TiVC2 (P4/mmm, no. 123), (110) slab, film thickness 12.6 Å; GGA-PBE (remark: doubtful: it includes the strain energy of another functional's geometry); specific surface energy: 1.27 J m⁻²
Ca2AsCl (P3m1, no. 156), +1.5% biaxial strain in the (0001) plane, indexed on the ordered cell; HSEsol; calculated largest gap near E_F: 2.417 eV; calculated E_LUMO − E_HOMO: 2.417 eV